Simulation summary

LiCrSe2 (space group R3m) by PET-OMat-S (machine-learned potential) -> lowest optical phonon at the zone centre (negative if imaginary) 121.3 cm⁻¹
CaPtZn2 (space group P4/mmm) by DFT (PBEsol) -> lowest optical phonon at the zone centre (negative if imaginary) -29.55 cm⁻¹
Sb3Se2 (space group R-3m), biaxial ε_∥ = -1.2%, (0001) plane by DFT-LDA -> lowest optical phonon at the zone centre (negative if imaginary) 47.13 cm⁻¹
GeSi3 (space group P-4m2), +0.75% biaxial strain in the (001) plane by DFT (r2SCAN) -> lowest optical phonon at the zone centre (negative if imaginary) 132.5 cm⁻¹, lattice thermal conductivity across the c axis at 300 K 90.87 W/(m K), mean lattice thermal conductivity at 300 K with a single isotope of each element 94.57 W/(m K); vs experiment: Si0.75Ge0.25 (alloy, amorphous): thermal conductivity = 0.76 W/(m K) (298 K, cross-plane, sputtered film)
Cu2GeSSe2 (space group Cmc2_1), (010) in-plane biaxial strain of +2.4%, no out-of-plane cell relaxation by DFT (PBEsol) -> lowest optical phonon at the zone centre (negative if imaginary) 54.58 cm⁻¹
Zr2TiGeO8 (space group C222) by DFT (PBEsol) -> lowest optical phonon at the zone centre (negative if imaginary) 84.97 cm⁻¹, mean lattice thermal conductivity at 300 K 5.141 W/(m K), mean lattice thermal conductivity at 300 K with a single isotope of each element 5.157 W/(m K)
AuTa (space group Cmme), at 20 GPa by MACE-MPA-0 (machine-learned potential) (remark: doubtful: it relaxed to a cell whose proportions differ from the given one's by over 8%) -> lowest optical phonon at the zone centre (negative if imaginary) 61.93 cm⁻¹
Au2S3Si (space group Cc) by DFT (r2SCAN) -> lowest optical phonon at the zone centre (negative if imaginary) 27.68 cm⁻¹, mean electronic relative permittivity 7.153, long-wavelength refractive index (mean over directions) 2.675
Hf2Ta3Ti6Zr (space group Cmmm) by DFT (r2SCAN) -> lowest optical phonon at the zone centre (negative if imaginary) -48.72 cm⁻¹
GeSc2Te (space group P6_3/mmc) by DFT (PBEsol) -> lowest optical phonon at the zone centre (negative if imaginary) 79.17 cm⁻¹
CdMgSTe (space group Pm) by DFT (r2SCAN) -> lowest optical phonon at the zone centre (negative if imaginary) 26.10 cm⁻¹
ZnAlBSe4 (space group I-4) by DFT (r2SCAN) -> lowest optical phonon at the zone centre (negative if imaginary) 86.57 cm⁻¹, mean electronic relative permittivity 6.101, long-wavelength refractive index (mean over directions) 2.470, birefringence (extraordinary less ordinary index) 0.018
hexagonal CoGeMn by DFT (r2SCAN) -> lowest optical phonon at the zone centre (negative if imaginary) -72.34 cm⁻¹
PdPtTa2 (space group Cmmm) by DFT (PBEsol) -> lowest optical phonon at the zone centre (negative if imaginary) 64.75 cm⁻¹, electron-phonon coupling constant λ 0.394, electrons' mean free path at 300 K 7.104 nm
LaNbO4 (space group P2/c) by DFT (r2SCAN) -> lowest optical phonon at the zone centre (negative if imaginary) 109.1 cm⁻¹, mean electronic relative permittivity 4.556, long-wavelength refractive index (mean over directions) 2.134; vs experiment: LaNbO4 (C2/c): refractive index = 2.2 (at 589 nm, greatest principal value)
B1 hafnium(III) nitride, sheared by +1.8% between the [110] and [001] axes by DFT (r2SCAN) -> lowest optical phonon at the zone centre (negative if imaginary) 489.7 cm⁻¹, electron-phonon coupling constant λ 0.952, electrons' mean free path at 300 K 4.366 nm
Cl2Te2Zn3 (space group I2_13) by PBEsol+D3 -> lowest optical phonon at the zone centre (negative if imaginary) 30.78 cm⁻¹
strontium magnesium tetrafluoride (space group I4_1/a) by PET-MAD-S 1.6+D3(BJ) (machine-learned potential) -> lowest optical phonon at the zone centre (negative if imaginary) 54.30 cm⁻¹
Ba2Al2O5 (space group C2/m) by SevenNet-l3i5 (machine-learned potential) -> lowest optical phonon at the zone centre (negative if imaginary) 67.55 cm⁻¹
Cl4CsGeRb (space group I4mm) by DFT-LDA -> lowest optical phonon at the zone centre (negative if imaginary) 42.09 cm⁻¹
lithium metatitanate (space group Cmmm) by hybrid DFT (HSE06) -> lowest optical phonon at the zone centre (negative if imaginary) -132.9 cm⁻¹
Mg5S2Te3 (space group I-4m2), sheared by +5.4% between the [110] and [001] axes by DFT (PBEsol) -> lowest optical phonon at the zone centre (negative if imaginary) 39.19 cm⁻¹, mean electronic relative permittivity 5.285, long-wavelength refractive index (mean over directions) 2.299
As2BiGa4P (space group I-4), biaxial ε_∥ = -0.8%, (110) plane by GFN1-xTB (tight binding) -> lowest optical phonon at the zone centre (negative if imaginary) 46.37 cm⁻¹
CdCl6Sr2 (space group P-31m), at 1.5 GPa by HSE06+D3 -> lowest optical phonon at the zone centre (negative if imaginary) -40.03 cm⁻¹